Compound, Case, Functional, Remark, Centre energy of the second-lowest majority-spin Hf d band in the conduction band relative to Ev [eV], "Minimum energy of the second-lowest majority-spin Hf d band within the conduction band, measured from the valence-band edge [eV]", top of the second-lowest majority-spin Hf d level in the conduction band above the valence band edge [eV], Filling of the second-lowest majority-channel Hf d resonance in the conduction band [%], Share on Hf of the second-lowest majority-spin Hf d level in the conduction band [%]
InP (F-43m) with Hf replacing 3.12% of the In atoms (6.1×10²⁰ cm⁻³), "periodic array of neutral dopants, at the undoped r2SCAN+rVV10 lattice, no spin-orbit coupling", LAK on r2SCAN geometries, "not checked against measurements; dopant states pin the Fermi level, so the carrier count is an estimate", 2.65, 2.37, 2.77, 0.0, 31